Computed values

β-Si₃N₄(0001) with 6.0 × 10¹⁴ NH₂/cm² and 6.0 × 10¹⁴ NH/cm², etch step (*N)2(*NH)Ti(NH2) + HF(g) → (*N)2(*NH)TiF + NH3(g) (HF replacing NH2; Ti in place of the reacting Si atom), 1.50 nm² cell / r2SCAN+rVV10 (remark: the saddle covers only a later part of the step) / Ti-F distance at the transition state (a bond that the reaction forms): 1.92 Å / N-H distance at the transition state (a bond that the reaction forms): 1.02 Å / F-H distance at the transition state (a bond that the reaction breaks): 2.08 Å / Ti-N distance at the transition state (a bond that the reaction breaks): 2.51 Å